1. hexagonal LiZnSb: PET-OMat-S (machine-learned potential) volume 20.7 Å³/atom